Computed values

Within GGA-PBEsol, Au at the Mo(110)/TiN(001) coincidence interface (1 solute per 0.84 nm², 12:10 surface unit cell match, twist angle 26.2°, TiN strain -1.9% and -4.1%) (remark: not checked against measurements; an idealized interface, with no sites tried inside the TiN) is found to have a segregation energy from a substitutional site in bulk Mo (negative if bound) (most stable site) of -1.10 eV.

Fe at the coincidence interface of Mo(110) with bcc Ta(110) (one solute atom per 0.63 nm², matched at 9:8 surface cells, rotated by 19.5°, Ta strained by 1.1% and 1.1%) was studied in GGA-PBEsol (remark: not checked against measurements; an idealized interface, with no sites tried inside the Ta; an atom of the conductor has entered the other material), where its segregation energy from a substitutional site in bulk Mo (negative if bound) (most stable site) equals -0.98 eV.